{"formula": "ordinary oxygen site in the vicinity of the interface of amorphous HfO2 on amorphous InGaZnO4", "case": "0.0 Å into the amorphous HfO2 from interface 1, total charge +1, reaction: O-H → H on another O, sought towards the channel's middle", "xc": "hybrid DFT (HSE06)", "remark": "one path at one site in one model; may include a change elsewhere in the stack; not checked against measurements", "forward barrier [eV]": 0.37, "reverse barrier [eV]": 0.31, "reaction energy (final less initial state) [eV]": 0.06}
{"formula": "elementary step SiBr3I* + * → SiBr3* + I* on Mo3Si(110) with Si termination", "xc": "r2SCAN+rVV10//rev-vdW-DF2", "remark": "the same calculation in rev-vdW-DF2 missed its lab check; DFT didn't follow the whole path", "activation barrier from the adsorbed reactant [eV]": 0.09, "energy of the transition state relative to the gas-phase reactant [eV]": -0.79}
{"formula": "4H-SiC", "sg": "P63mc, no. 186", "case": "O-N pair (O_C–N_C), 4H polytype, charge +1, on the C site with 4 Si at 1.89 Å, atom: Si with 1 O at 1.83 Å, 2 C at 1.87 Å and 1 Si at 2.41 Å, 1.8 Å from the defect", "xc": "DFT (r2SCAN)", "Bader charge of Si (ground state) [e]": 2.06, "change in the Bader charge of Si (from the perfect crystal) [e]": -0.67}
{"formula": "bare Ge(111), with adatoms and rest atoms (2×2)", "case": "etch step NF3(g) → F (on 1 Ge) + NF2 (near the surface, with no covalent bond to it) (NF3 breaking its N-F bond), 1.66 nm² cell", "xc": "rev-vdW-DF2//r2SCAN+rVV10", "remark": "not checked against measurements; the path was followed in a higher electronic state", "activation barrier (from the adsorbed state) [eV]": 0.16, "transition-state energy (relative to the separated reactants) [eV]": 0.00, "reverse barrier [eV]": 1.69, "overall barrier (largest rise from any state to a later one) [eV]": 0.16}
{"formula": "a-In–Ga–Zn–O with cation ratio In:Ga:Zn = 10:1:1", "case": "In atom (neighbours O at 2.01, 2.10, 2.11 and 2.20 Å; H at 1.99 Å; nearest metal In at 3.06 Å; 1.99 Å from the defect) at an O vacancy holding two H (charge +2; as one H on metal and a hydroxyl; the missing O was bonded to 4 In; nearest metals In at 2.1 Å, In at 2.2 Å, In at 2.3 Å, In at 2.3 Å and In at 3.4 Å)", "xc": "HSE06 on r2SCAN geometries", "remark": "such values missed their lab check, which had only other elements; a learned potential made the glass", "quadrupole coupling C_Q of ¹¹⁵In [MHz]": 221, "field-gradient asymmetry η": 0.50}
{"formula": "ion-pair production in the gas phase (e + SnF4(NH3) → SnF3(NH3)⁺ + F⁻ + e)", "xc": "r2SCAN-D4//ωB97X-D3(BJ)", "remark": "not checked against measurements", "thermochemical threshold energy at 0 K [eV]": 9.30}
{"formula": "a-In–Ga–Zn–O with cation ratio In:Ga:Zn = 4:2:3", "case": "O atom (bonded to 2 In and 2 Zn; 3.40 Å from the defect) at interstitial H (charge -1; as a hydroxyl; nearest metals Ga at 2.3 Å, Zn at 2.5 Å, Zn at 2.5 Å, Zn at 2.5 Å and Ga at 2.6 Å)", "xc": "HSE06 on r2SCAN geometries", "remark": "such values missed their lab check; a learned potential made the glass; it may ionize in a larger cell; metals trap two of the electrons, and in HSE06 such forms are almost never as stable as charge +1", "quadrupole coupling C_Q of ¹⁷O [MHz]": -2.13}
{"formula": "isolated system of one neutral aluminum atom and one neutral silver atom", "case": "lowest electronic state found, classical scattering by the repulsive part of the potential, by centre-of-mass energy", "xc": "scalar-relativistic LDA", "remark": "not checked against measurements", "momentum-transfer cross section (at 100 eV) [Å²]": 3.62, "momentum-transfer cross section (at 300 eV) [Å²]": 2.24, "momentum-transfer cross section (at 1000 eV) [Å²]": 1.11, "momentum-transfer cross section (at 3000 eV) [Å²]": 0.534}
{"formula": "Si3N4", "sg": "P63/m", "case": "β-Si3N4-type structure, in compression along [0001], other stresses relaxed", "xc": "DFT (r2SCAN)", "remark": "past the first instability in r2SCAN", "strain energy (at 24% compressive strain) [meV/atom]": 1661.4, "strain energy (at 25% compressive strain) [meV/atom]": 1846.1, "strain energy (at 25.5% compressive strain) [meV/atom]": 1936.5}
{"formula": "Ruddlesden-Popper Sr3Ti2O7", "case": "(001) film clamped to the lattice of SrRuO3, space group I4/mmm", "xc": "DFT-LDA", "remark": "not checked against measurements", "strain energy relative to the stress-free cell [meV per formula unit]": 4.5, "mean in-plane stress (positive if tensile) [GPa]": 1.3, "imposed biaxial strain (positive if tensile) [%]": 0.38}
{"formula": "decomposition of O3* into O2* and O* over Ir(111) with MeCp preadsorbed at 1.2 × 10¹⁴ cm⁻²", "case": "1.61 nm² cell", "xc": "harmonic transition-state theory on optB88-vdW//rev-vdW-DF2", "remark": "the same calculation in rev-vdW-DF2 missed its lab check on clean surfaces' barriers; no saddle, as the path falls straight to the products", "log10 of the backward rate constant in s⁻¹ (300 °C, per site at unit coverages)": -5.2, "log10 of the reaction probability per collision from the gas (300 °C, if the layer doesn't block it)": 0.0}
{"formula": "(111) face of TiN with NH filling all positions of the missing next nitrogen layer", "case": "Cl atom (in Cl3Hf; bonded to Hf; accepting an H bond from N; one of 3 alike) of the adsorbed product of the step N-H* + HfCl4 → N-HfCl3* + HCl, coverage 1.08 per nm²", "xc": "r2SCAN ΔSCF on r2SCAN+rVV10 geometries", "remark": "its lab check passed, but had no case like this; an idealized termination; the product may have lower forms", "core-level Cl 2p3/2 binding energy (from the Fermi level, calibrated to one measured line) [eV]": 198.58}
{"formula": "[SbOF(OH)4]²⁻ dianion in the aqueous phase", "case": "octahedral, singlet", "xc": "B3LYP-D4/C-PCM with 12 explicit outer waters", "mean bond length from Sb to F [Å]": 2.045, "mean bond length from Sb to oxo [Å]": 1.934, "mean bond length from Sb to hydroxide [Å]": 2.026, "number of hydrogen bonds donated to the outer waters": 4, "number of hydrogen bonds accepted from the outer waters": 9}
{"formula": "Zn at the coincidence heterointerface formed by Ta-terminated trigonal Ta2N(0001) and Cu(111)", "case": "substituting for Cu 1.0 Å from the interface plane, one solute atom per 0.72 nm², matched at 13:9 surface cells, rotated by 13.9°, Ta2N strained by -1.2% and -1.2%", "xc": "DFT (r2SCAN)", "remark": "not checked against measurements; an idealized interface, with no sites tried inside the Ta2N", "segregation energy from a substitutional site in bulk Cu (negative if bound) [eV]": 0.01}
{"formula": "B at the Cu(111)/Ru(0001) coincidence interface", "case": "one solute atom per 0.72 nm², matched at 13:12 surface cells, rotated by 16.1°, Ru strained by -2.7% and -2.7%", "xc": "DFT (r2SCAN)", "remark": "not checked against measurements; an idealized interface, with no sites tried inside the Ru", "segregation energy from an interstitial site in bulk Cu (negative if bound) (most stable site) [eV]": -1.69}
{"formula": "Si(100)-(2×1), with one NH2 and one H on each dimer, and every NH2 on the same side of the row", "case": "band of the Mo-Cl stretch of Cl bonded to Mo (mixed with the wag of NH2 bonded to Si; 2 modes per cell) at the reacting site after the step N-H* + MoO2Cl2 → N-MoO2Cl* + HCl, 1.2 nm² cell", "xc": "r2SCAN+rVV10", "remark": "the product may have lower forms", "harmonic wavenumber of the band's lowest mode [cm-1]": 415, "harmonic wavenumber of the band's highest mode [cm-1]": 432, "harmonic wavenumber (as seen by a field normal to the surface) [cm-1]": 426, "harmonic wavenumber (as seen by a field parallel to the surface) [cm-1]": 420}